F on O's site in amorphous InGaZnO4 of low density (4.75 g/cm³), at an O site originally bonded to In at 2.11 Å, In at 2.14 Å, In at 2.26 Å by HSE06 hybrid DFT (remark: a learned potential made the glass; not checked against measurements; one site in one model) => (+1/-1) charge transition level below the CBM -0.24 eV